Compound & Space group & Case & Functional & Result \\
\hline
Ga2AlInO6 & Cm & 1 + 1 superlattice & DFT-PBEsol & mean separation ⟨d⟩ between aluminum and its 4 closest neighbors 1.799 Å; mean separation ⟨d⟩ between indium and its 4 closest neighbors 2.130 Å \\
Al$_3$PAsSb & Cm & - & DFT-PBEsol & mean separation ⟨d⟩ between aluminum and its 4 closest neighbors 2.501 Å \\
AlInGaP2As & Pmm2 & 2 + 2 superlattice & DFT-PBE & mean separation ⟨d⟩ between aluminum and its 4 closest neighbors 2.437 Å \\
ScInAlN$_3$ & Cm & - & DFT-PBE & mean separation ⟨d⟩ between aluminum and its 4 closest neighbors 1.911 Å \\
InAlGaN$_3$ & Pmm2 & periodic 2/2 multilayer & DFT-PBE & mean separation ⟨d⟩ between aluminum and its 4 closest neighbors 1.923 Å \\
AlGaO$_3$ & Cm & periodic 2/2 multilayer & DFT-PBEsol & mean separation ⟨d⟩ between aluminum and its 4 closest neighbors 1.775 Å; mean separation ⟨d⟩ between gallium and its 4 closest neighbors 1.845 Å \\